Simulation summary

formula; symmetry; system; method; result
BaSbI; P21/m; -; HSE06+D3; heat of formation -1.54 eV per atom
LaAuO2; R-3m; -; r²SCAN; magnetization M 0.00 μ_B/atom
LiNbRhAl; F-43m; start: r²SCAN; G₀W₀@r²SCAN; "minimum direct G0W0 band gap (r2SCAN starting point) 1.15 eV; G₀W₀/r²SCAN gap difference Eg(direct) − Eg(fundamental) 0.71 eV"
CsAlGeS4; I222; -; GGA-PBEsol; atomic volume 30.4 Å³/atom